## In2O3 (Ia-3) doped on In sites at an atomic ratio P/(P + In) = 6.25% (1.9×10²¹ cm⁻³), periodic dopant array (neutral), site among 6 O, lattice not relaxed for doping (undoped r2SCAN), site symmetry 2
r2SCAN results
remark: not checked against measurements; the host is distorted throughout the cell
mean nearest-neighbor distance of P: 1.998 Å
shortest nearest-neighbor distance of P: 1.552 Å
longest nearest-neighbor distance of P: 2.856 Å
displacement of P from the lattice site: 0.49 Å
mean nearest-neighbor distance of the replaced atom in the undoped host: 2.189 Å
mean linear lattice strain if the cell were freed: 0.360 %

## the aqueous conversion of [Hf(C4H3O6)(H2O)5]⁺ (dodecahedral, singlet, ligand bound by 1 alcohol O and 2 carboxyl O, protonated at alcohol O) to [Hf(C4H4O6)(OH)(H2O)4]⁺ (pentagonal bipyramidal, singlet, ligand bound by 1 alcohol O and 1 carboxyl O, protonated at alcohol O and carboxyl O), balanced by liquid water; ligand, in any protonation state: L-tartrate
LC-ωPBE-D3(BJ)/SMD//B3LYP-D4 with no outer waters results
remark: not checked against measurements
standard Gibbs energy change at 25 °C: 2.7 kJ/mol

## beta-Ga2O3 in C2/m, substitutional vanadium on the Ga site, charge +1, spin 1/2, on the Ga site with 6 O at a mean 2.00 Å, about Cs symmetry, nucleus: O with 2 Ga at 1.87 to 2.01 Å and 1 V at 1.88 Å, 1.88 Å from the atom with the most spin, mean of 2 alike
HSE06 results
isotropic ¹⁷O hyperfine coupling a: 5.39 MHz
axial ¹⁷O hyperfine coupling b (A∥ = a + 2b): -5.09 MHz
quadrupole coupling eQVzz/h of ¹⁷O: 3.01 MHz
field-gradient asymmetry η: 0.72
net spin on the atom (in its Voronoi cell): 0.004 electrons
net s spin on the atom (in its PAW sphere): -0.001 electrons

## the reaction CCHCHO* → CHCHC* + O* on Pt(111)
rev-vdW-DF2 results
remark: this method missed its lab check
activation barrier from the adsorbed reactant: 2.01 eV